Within r2SCAN, the (100) facet of Ti₃GaN (space group Pm3̄m, no. 221) is found to have a surface energy γ of 1.66 J/m².
Sr₄Ir₆O₁₉ (space group I23, no. 197) was studied in r2SCAN, where its bulk modulus B0 equals 112 GPa.
perovskite gadolinium orthogallate was studied in HSE06, where its mean atomic volume equals 11.2 A^3/atom.
Within PBE0, orthorhombic calcium zirconium oxide is found to have a net spin moment of 0.00 μ_B/atom.